HSEsol run on K2NaBiCl6 in Fm-3m finished: formation enthalpy = -1.63 eV/atom
DFT-r2SCAN run on Ba2CrRuO6 in R-3m finished: formation enthalpy = -2.41 eV/atom
DFT-PBE run on CoNiGeO4 in No. 74 finished: formation enthalpy = -1.06 eV/atom
DFT-PBE run on CrRhO3 in R3c finished: formation enthalpy = -1.31 eV/atom
DFT-r2SCAN run on lithium iron arsenide (LiFeAs) in No. 119 finished: formation enthalpy = -0.29 eV/atom
DFT-r2SCAN run on Cs3AuSn2 in R3 finished: formation enthalpy = -0.30 eV/atom
DFT-r2SCAN run on ReLaCaO6 in No. 41 finished: formation enthalpy = -2.68 eV/atom
DFT-r2SCAN run on Ta2BiLuO8 in No. 5 finished: formation enthalpy = -2.94 eV/atom
DFT-r2SCAN run on Ca3Li3SbAs2 in No. 189 finished: formation enthalpy = -1.19 eV/atom
DFT-r2SCAN run on YRbSe2 in No. 166 finished: formation enthalpy = -2.03 eV/atom
DFT-PBE run on NaAsS2 in P21/c finished: formation enthalpy = -0.61 eV/atom
DFT-PBE run on CuCl9 in No. 148 finished: formation enthalpy = -0.13 eV/atom